## Mo$_3$Ag [Cmmm, no. 65]
DFT (r2SCAN) results
heat of formation: 0.26 eV per atom

## LiAgGe [P6$_3$/mmc, no. 194]
MACE-MPA-0 (machine-learned potential) results
incompressibility: 59 GPa